First-principles data

S₂Sn, ultrathin sheet
functional: rev-vdW-DF2
hole effective mass mh* harmonically averaged over directions: 0.466 m0
average in-plane Young's modulus of the sheet: 81.67 N/m